Computed values

RPBE gives Al diffusion along the Σ5 (001) twist grain boundary in bcc Mo (remark: the same calculation in r2SCAN missed its lab check) an Em(Al_Mo–V_Mo) along [310] of 1.12 eV, an Em(Al_Mo–V_Mo) along [-130] of 1.12 eV, an Em(Al_i) along [310], interstitial or interstitialcy of 1.48 eV and an Em(Al_i) along [-130], interstitial or interstitialcy of 1.48 eV.